Calculated properties

Calculations on one Cl atom replacing one O atom in a-InGaZnO4 (host O site (original neighbors: Ga 1.82 Å, Zn 2.01 Å, In 2.11 Å), Fermi level: CBM, references: 1/2 Cl2, 1/2 O2) with HSE06 (remark: a learned potential made the glass; not checked against measurements; one site in one model; the ion has left its site, so it's more like an interstitial near a neutral vacancy) yield a charged-state formation energy (q = -1) of 2.90 eV. With RPBE//r2SCAN+rVV10, we obtain for fluorine-covered rutile SnO2(110) carrying 4.7 terminally bound and 4.7 bridge-bonded F per nm², onto which 3.1 HF per nm² have been adsorbed (surface unit cell of 1.29 nm²) (remark: a rebuilt layer, which a real surface needn't reach; sensitive to the slab's thickness) a ΔE_vac vs. the unmodified surface (referenced to the potential deep in the slab) of -0.06 eV. Calculations on CH3C(N)NC(CH)O* → CH3C(N)N* + CHCO* on Cu(111) with optB88-vdW//rev-vdW-DF2 (remark: not checked against measurements) yield a reaction energy for separately adsorbed reactants and products of 0.71 eV. Calculations on gallium on the nitrogen site (GaN) in wurtzite GaN (charge +3, spin 1/2, about Cs symmetry, nucleus: N with 4 Ga at 1.85 to 1.97 Å, 3.49 Å from the atom with the most spin, mean of 2 alike) with r2SCAN on HSE06 geometries (remark: this charge is never the stable one) yield a ¹⁴N nuclear quadrupole coupling constant of 0.69 MHz and an atomic spin population (Voronoi partitioning) of 0.033 electrons. With r2SCAN, we obtain for B migration by the interstitial mechanism in W (Im-3m) (at the highest saddle for diffusion in three dimensions, B next to 4 W) a ħω of B (softer of two modes perpendicular to the path, fixed host) of 99 meV and a higher B vibrational frequency ħω normal to the jump path in a rigid host lattice of 99 meV. With DD-PBE0, we obtain for interstitial H in amorphous In-Zn-O with an In/Zn atomic ratio of 1/3 (number of atoms: 153, sample index: 5, Fermi level: CBM, reference: ½H2) (remark: a learned potential made the glass; the activation energy is too high, to judge by measurements; the highest saddle's energy is only estimated) a combined formation (lowest) and long-range migration energy, E_f + Eb, in the +1 charge state of 0.47 eV. Calculations on aqueous [NbOF5]²⁻ (octahedral, singlet) with B3LYP-D4/C-PCM with 12 explicit outer waters yield an average bond distance r(Nb–F) of 1.998 Å, a mean Nb–O(oxido) bond length of 1.756 Å, a no. of H-bonds donated to outer H₂O of 0.00 and a number of solute–outer water hydrogen bonds with the solute as acceptor of 8. Calculations on cobalt in an interstitial position (Co(i)) in m-HfO2 (spin state with total moment 2 μB for defect charge +1 and 1 μB for defect charge 0, metastable form of the defect at charge 0) with r2SCAN (remark: such energies were too low in their lab check) yield a vertical defect-to-conduction-band transition energy, initial charge 0 of 1.93 eV. Calculations on La in place of Hf paired with a vacancy of O at the 180° domain wall on (100) in polar orthorhombic (Pca21) Hf0.5Zr0.5O2 (with the tetragonal pattern reversed and the polar layers in register, cations ordered in planes that alternate along c, charge +1, defect at (0, 0, 0) and (0.25, -0.25, -0.25) of the non-polar parent's cell, 3-fold O site, one defect per 51 Å² of wall) with HSE06 on r2SCAN+rVV10 geometries (remark: not checked against measurements; the defect partly reverses its neighbours; the defect changes its form as the wall passes; a layer can be half reversed, so the wall's places are only nominal; the wall doesn't stay at some places; the wall slides freely from some places; uncorrected for its images' field, which can attract the wall) yield a defect–wall interaction energy, with attraction counted as positive of 0.954 eV. With r2SCAN+rVV10, we obtain for single Hf atom on unsupported 1H-phase WS2 monolayer with a pore left by removing one W and its full shell of six S (adatom at its binding site) (remark: this method missed its lab check) an absolute out-of-plane displacement from the sheet mid-plane of 0.73 Å. With RPBE on rescaled r2SCAN geometries, we obtain for the bound S–vacancy pair, with the vacancy on the N site, in TiN (Fm-3m, #225) (remark: not checked against measurements; the small cell strains the interstitial, raising its energy) a log10 of the vacancy concentration per host atom required to trap 50% of the S at 100 °C of -84.3, a log10 of the vacancy concentration per host atom required to trap 50% of the S at 400 °C of -46.4 and a log10 of the vacancy concentration per host atom required to trap 50% of the S at 800 °C of -28.8. With harmonic transition-state theory on rev-vdW-DF2, we obtain for SiCl2N(CH3)2* ⟶ SiClN(CH3)2* + Cl* at the Si-terminated (011) facet of IrSi (lattice constants b < a < c) (remark: this method missed its lab check on barriers) a log10 of the rate constant of the forward reaction in s⁻¹ at 200 °C of 10.0, a log10 of the rate constant of the forward reaction in s⁻¹ at 300 °C of 10.5, a log10 of the rate constant of the forward reaction in s⁻¹ at 400 °C of 10.8 and a log10 of the reverse rate coefficient in s⁻¹ per surface site at 300 °C, for unit coverages of the reacting species of 5.6. Calculations on the band of the Ge-O stretch of OH bonded to Ge and Hf (one mode per cell) at the reacting site after the step O-H* + HfCl4 → O-HfCl3* + HCl on Ge(100)-(2×1), with one OH and one H on each dimer, and every OH on the same side of the row (1.3 nm² cell) with r2SCAN+rVV10 (remark: the product may have lower forms) yield a ⟨d⟩ of the stretching bonds of 1.915 Å, a bond-projected interatomic force constant in Cartesian coordinates of 9.1 eV/Å² and a share of the assigned vibration in the band of 62 %. With dielectric-dependent range-separated hybrid r2SCAN, we obtain for an adatom of Zr on free-standing monolayer 2H-WS2 (remark: the same atoms are lower as another defect; such values missed their lab check) a (1+/0) thermodynamic transition level above the valence band edge of 1.81 eV, a (1+/0) thermodynamic transition level below the conduction band edge of 1.12 eV and a CTL (+1/0) w.r.t. vacuum of -4.62 eV. Calculations on a free-standing (111) nanofilm (thickness 0.78 nm) of AlRu (Pm-3m, #221) (9-atomic-layer slab, Al termination on both surfaces, ordered Cl overlayer adsorbed on the upper one at a coverage of 6.5 atoms/nm², 300 K, current ∥ [10-1]) with PBEsol on rescaled r2SCAN geometries (remark: not checked against measurements) yield a Sharvin conductance per width GSh/W at a Fermi-level offset of -0.2 eV of 7.07 G₀/nm, a Sharvin conductance per width GSh/W at a Fermi-level offset of -0.1 eV of 6.60 G₀/nm, a Sharvin conductance per width GSh/W at a Fermi-level offset of +0.1 eV of 7.01 G₀/nm and a Sharvin conductance per width GSh/W at a Fermi-level offset of +0.2 eV of 6.99 G₀/nm. Calculations on a bilayer of α-In2Se3-type Ga2S3 (fourfold side down) sliding from AbBcA BcCaB to AbBcA CaAbC stacking (stacking order: bottom → top, anions: uppercase) with rev-vdW-DF2 (remark: not checked against measurements; sensitive to the choice of valence shells; a change to the β form may be easier than sliding) yield a sliding barrier (out of AbBcA BcCaB stacking) of 17.65 meV per unit cell, a sliding barrier per area (out of AbBcA BcCaB stacking) of 1.558 meV/Å² and a sliding barrier (out of AbBcA CaAbC stacking) of 12.31 meV per unit cell. With DD-PBE0, we obtain for one N atom replacing one O atom in amorphous In-Ga-Zn oxide (In:Ga:Zn atomic ratio 5:1:6) (O site originally coordinated by Ga (1.84 Å) and two In (2.06 and 2.16 Å)) (remark: a learned potential made the glass; not checked against measurements, and a related check on crystals missed; one site in one model) a (1+/1-) thermodynamic transition level below the conduction band edge of 1.23 eV and a (1+/1-) thermodynamic transition level above the valence band edge of 1.74 eV. With transition-state theory on rev-vdW-DF2//r2SCAN+rVV10, we obtain for the reaction PH2* → PH* + H* (decomposition of an adsorbed fragment; the group's H moves to a surface Ge atom that is two bonds from its site, and its P atom bonds to a surface Ge atom that is two bonds from its site) at the two atoms of one dimer (Ge-PH2 and Ge-H) on otherwise clean Si(001)-2×1, with its top layer of Ge (2.36 nm² cell) (remark: r2SCAN+rVV10 missed its lab check on barriers; a spin crossing wasn't calculated; a state with two lone dangling bonds may have a lower, spin-polarized form) a log10(k/s⁻¹) at 400 °C of 3.4, a log10(k/s⁻¹) at 600 °C of 5.5, a log10(k/s⁻¹) at 800 °C of 6.8 and a log10(k/s⁻¹) at 1000 °C of 7.8. Calculations on a C atom (in C10H9Ru; bonded to H, 2 C and Ru, and to Ru of the surface; one of 2 alike) of the adsorbed product of the step RuCp2 → C10H9Ru* + H* (RuCp2 dissociates at a C-H bond of a ring) on clean Ru(0001) surface (at a coverage of 0.99/nm²) with r2SCAN ΔSCF on r2SCAN+rVV10 geometries (remark: not checked against measurements; the product may have lower forms) yield a vacuum-referenced C 1s binding-energy shift (work function of the adsorbate-free surface added) vs. C bonded to H, 2 C and Ru in gas-phase bis(cyclopentadienyl)ruthenium of -0.57 eV, an initial-state part of the C 1s shift (relative to C bonded to H, 2 C and Ru in gaseous RuCp2, after adding the adsorbate-free surface's work function) of 1.75 eV and a final-state (screening) part of the C 1s shift (relative to C bonded to H, 2 C and Ru in gaseous RuCp2, after adding the adsorbate-free surface's work function) of -2.32 eV. Calculations on the elementary step CH3* + * → CH2* + H* on tetragonal WSi2(112) with Si termination with harmonic transition-state theory on rev-vdW-DF2 (remark: this method missed its lab check on barriers; the surface itself rearranges) yield a log10 of the rate constant of the forward reaction in s⁻¹ at 200 °C of -2.8, a log10 of the rate constant of the forward reaction in s⁻¹ at 300 °C of -0.2, a log10 of the rate constant of the forward reaction in s⁻¹ at 400 °C of 1.7 and a log10 of the reverse rate coefficient in s⁻¹ per surface site at 300 °C, for unit coverages of the reacting species of 3.5. With r2SCAN-D4//PBE0-D3(BJ), we obtain for the gas-phase reaction Si(OMe)3(OiPr) → Si(OMe)3 + OiPr (remark: not checked against measurements) a ΔH_diss(298 K) of the bond of 491.2 kJ mol⁻¹. Calculations on the gas-phase reaction GaBr3(NH2Me) → GaBr3 + MeNH2 with PBE0-D3(BJ) yield a d(Ga-N) to the leaving ligand in the reactant of 2.055 Å, a total Wiberg-Mayer bond order to the leaving ligand of 0.45, a relaxed force constant of the breaking bond of 128 N/m, a net Bader charge on the leaving group in the reactant of 0.16 e and a vertical bond dissociation energy, electronic energy only of 176 kJ mol⁻¹. With r2SCAN with HSE06 band edges + a polaron self-interaction correction, we obtain for chlorine substituting for oxygen (ClO) in monoclinic ZrO2 (Wyckoff position 4e, coordinated by 3 Zr and 1 O at an average distance of 2.21 Å) (remark: the host's gap may be too narrow; this method missed its lab check) a (1+/0) thermodynamic transition level above the valence band edge of 4.81 eV and a (1+/0) thermodynamic transition level below the conduction band edge of 0.40 eV. With r2SCAN-D4//ωB97X-D3(BJ), we obtain for the gas-phase reaction Mo(cyclo[CH2CHCHCHCHCHCH])(CO)2 + Si(OH)(NH2)3 → MoH(cyclo[CH2CHCHCHCHCHCH])(OSi(NH2)3)(CO)2 (second reactant: a molecular model of a silanol on nitride; surface modeled: silicon nitride) (remark: not checked against measurements) a singlet TS enthalpy relative to isolated reactants (T = 298 K) of -16.2 kJ mol⁻¹. Calculations on a Ga atom (bonded to 5 O; 3.18 Å from the defect) at an O vacancy holding one H (charge -1; as H on metal; the missing O was bonded to 3 Ga; nearest metals Ga at 1.4 Å, In at 2.1 Å, Zn at 2.4 Å, Ga at 3.3 Å and Ga at 3.4 Å) in amorphous In-Ga-Zn-O (In:Ga:Zn = 1:3:2) with r2SCAN (remark: such values missed their lab check; a learned potential made the glass; metals trap two of the electrons, and in HSE06 such forms are almost never as stable as charge +1) yield a C_Q(⁷¹Ga) of 20.3 MHz and a η (EFG) of 0.59. Calculations on polar orthorhombic (Pca21) Hf0.5Zr0.5O2 with Ga on 6.25% of the cation sites and F on 3.12% of the anion sites (zero external stress, random alloy modelled by one Hf15Zr15Ga2O62F2 SQS) with HSE06 (remark: not checked against measurements) yield a VRH bulk modulus of 191 GPa and a modulus of rigidity (Hill average) of 100 GPa. Calculations on an O atom (neighbours Ga at 1.83 Å (which has 4 O), Ga at 1.90 Å (4 O), Zn at 2.08 Å (4 O); 2.48 Å from the defect) at an O vacancy (charge +2; the missing O was bonded to 1 In, 2 Ga and 1 Zn; nearest metals Ga at 2.4 Å, Zn at 2.5 Å, In at 2.5 Å, Ga at 2.8 Å and Ga at 3.6 Å) in amorphous In-Ga-Zn oxide (In:Ga:Zn = 1:2:1) (1 eV broadening, energy scale calibrated to ZnO's measured peak) with LAK with a full core hole on r2SCAN geometries (remark: not checked against measurements; a learned potential made the glass) yield an oxygen K-edge photoabsorption cross section at peak 1 of 2 of 1.11 Mb and a peak absorption cross section at the oxygen K edge (2nd peak out of 2) of 0.32 Mb. With PBE0-D3(BJ), we obtain for the gas-phase reaction Ge(dmp)2 → Ge(dmp) + dmp (dmp: 3-dimethylaminopropyl) a d(Ge-C) to the leaving ligand in the reactant of 2.045 Å, a d(Ge-N) to the leaving ligand in the reactant of 2.488 Å, a total Wiberg-Mayer bond order to the leaving ligand of 1.15, a relaxed force constant of the breaking bond of 179 N/m, a net Bader charge on the leaving group in the reactant of -0.41 e and a vertical bond dissociation energy, electronic energy only of 335 kJ mol⁻¹. Calculations on the recoil ejection of Br from the surface of H/Si(100)-(2×1) (1 H per dimer atom, then H → Br at 1.7 nm⁻²) (bromine at the very top of the slab, attached through 1 Br–Si bond, recoiling perpendicularly outward, 0 K, 1.18 nm² cell) with r2SCAN+rVV10 on r2SCAN geometries (remark: the same calculation in r2SCAN missed its lab check on differences between elements' cohesive energies) yield an unrelaxed removal energy of neutral Br (all atoms fixed) of 3.78 eV. With r2SCAN+rVV10, we obtain for tetragonal (P42/nmc) Hf0.5Zr0.5O2 with Ce on 6.25% of the cation sites (clamped to the polar phase's (111) plane at +3% biaxial strain, in its own lowest orientation, one quasi-random Hf15Zr15Ce2O64 cell) (remark: the tetragonal cell is distorted, and is tetragonal only on average) a crystal volume per cation-sublattice site of 34.63 Å^3 and a (σxx + σyy)/2 with z along the plane normal, tensile positive of 4.8 GPa. With r2SCAN ΔSCF, we obtain for a pair made of magnesium substituting for gallium and an oxygen vacancy (MgGa–VO) in β-Ga2O3 (charge -1, on the O site with 3 Ga at 1.84 to 1.94 Å and the Ga site with 6 O at 1.94 to 2.07 Å, atom: Mg with 5 O at 1.97 to 2.09 Å, part of the defect) (remark: such values missed their lab check, which had only other elements; the frozen core may make Mg's shifts 10 to 20% too large) a Mg 2p core-level binding energy shift relative to substitutional Mg on the Ga site in charge state -1 of 0.45 eV, a Mg 2p BE shift due to initial-state effects, relative to the Mg-on-Ga defect at q = -1 of 0.56 eV and a core-hole screening contribution to the Mg 2p binding-energy shift with respect to substitutional Mg_Ga with charge -1 of -0.11 eV. Calculations on a free-standing (110) nanofilm (thickness 0.75 nm) of CoSi2 (Fm-3m, #225) (4-atomic-layer slab, ordered F adsorption on the top side at a coverage of 5 × 10¹⁴ atoms/cm²) with RPBE on rescaled r2SCAN geometries (remark: this method missed its lab check on elements' work functions) yield a mean work function φ (upper and lower surfaces) of 5.15 eV.